First-principles data

HSE run on rhombohedral barium bismuth oxide(11-20) surface, film 6.2 angstroms in thickness finished: electron affinity χ = 3.84 eV
LDA run on ScTaS4 (space group P2/m), 2D form, layer count 3 finished: electron affinity χ = 6.18 eV
r²SCAN run on SiSn (space group P-3m1), (10-10) surface, 7.3 Å film, hydrogen-capped finished: electron affinity χ = 3.57 eV
TASK run on K2PbSeTe(0 1 0) surface (space group P2_1/m), film 6.8 angstroms in thickness finished: electron affinity χ = 0.88 eV
HSE run on ordered InAs0.5Sb0.5(1 1 0) surface (space group Pmc2_1), film 15.4 angstroms in thickness finished: electron affinity χ = 4.11 eV
HSE run on K3BP2(1 1 0) surface (space group C2/c), film 18.5 angstroms in thickness finished: electron affinity χ = 1.21 eV
r2SCAN+D3(BJ)-ATM run on Cu2ZrF8(1 0 1) surface (space group I422), film 14.1 angstroms in thickness finished: electron affinity χ = 6.90 eV
HSE run on KSr2RuO5(0 1 0) surface (space group Immm), film 12.2 angstroms in thickness (remark: not the ground state; doubtful) finished: electron affinity χ = 4.53 eV
LDA run on CsK2At3(10-10) surface (space group P-3m1), film 9.0 angstroms in thickness finished: electron affinity χ = 2.54 eV
HSE run on ordered Mg0.25Hg0.25Zn0.5Te(11-20) surface (space group P3m1), film 4.4 angstroms in thickness finished: electron affinity χ = 2.96 eV
GGA-PBEsol run on TeAsCl, sheet (remark: doubtful) finished: electron affinity χ = 5.13 eV
HSE run on ordered Sn0.2Ge0.8Se0.8Te0.2(11-20) surface (space group R3m), film 4.0 angstroms in thickness finished: electron affinity χ = 3.73 eV
r2SCAN+D3(BJ)-ATM run on Li4OBr2(1 0 0) surface (space group I4/mmm), film 5.8 angstroms in thickness finished: electron affinity χ = 1.60 eV
r²SCAN run on Cs2RbFeF6(1 1 0) surface (space group Fm-3m), film 13.0 angstroms in thickness finished: electron affinity χ = 3.29 eV
rVV10 run on Tl2ReBr6 (space group C2/m), sheet, 1 layer (remark: not the ground state) finished: electron affinity χ = 4.94 eV
r2SCAN+SOC run on Cs2HgClBr3(1 0 0) surface (space group Immm), film 13.6 angstroms in thickness finished: electron affinity χ = 3.98 eV
HSE run on MnPdO4, F substituting for O (next to 2 Mn and 1 Pd) in a sheet, 1 in 24 (remark: not the ground state) finished: electron affinity χ = 5.97 eV
GGA-PBEsol run on HgZn2SSe2(0 1 0) surface (space group Imm2), film 4.0 angstroms in thickness finished: electron affinity χ = 3.81 eV
r²SCAN run on barium vanadium trisulfide, thin film exposing the (110) face, ≈11 Å thick, S → O substitution at the outermost S sites (remark: doubtful) finished: electron affinity χ = 3.32 eV
GGA-PBEsol run on ordered Mg0.2Cd0.6Zn0.2Te(11-20) surface (space group R3m), film 4.5 angstroms in thickness finished: electron affinity χ = 3.30 eV
GGA-PBEsol run on low cristobalite (silicon(IV) oxide), (0 0 1) face, film 10.6 angstroms in thickness finished: electron affinity χ = 4.39 eV [experiment: SiO2 (phase not stated): electron affinity 0.9 eV]
r2SCAN+D3(BJ)-ATM run on TaO2 (space group P21/c), (010) surface, 9.6 Å film finished: electron affinity χ = 3.87 eV
LDA run on Na2PdH4(1 0 0) surface (space group I4/mmm), film 13.1 angstroms in thickness finished: electron affinity χ = 3.81 eV
r²SCAN run on Mn2CoO6, neutral cobalt antisite on the manganese site (Co(Mn)) in a sheet, 27 atoms/cell (remark: not the ground state) finished: electron affinity χ = 7.66 eV